Simulation summary

Calculations on aqueous [Ba(C2H4NO2)(OH)(H2O)6] (dodecahedral, singlet, ligand bound by 1 carboxyl O; ligand, in any protonation state: glycinate) with B3LYP-D4/C-PCM with 12 explicit outer waters yield a mean Ba–O_carboxyl distance of 2.770 angstrom, an average Ba–O distance to the hydroxo ligands of 2.731 angstrom, an average Ba–O_w bond distance of 2.914 angstrom, a number of hydrogen bonds accepted from the solute by outer-shell water molecules of 9 and a number of hydrogen bonds accepted from outer-sphere water molecules of 9.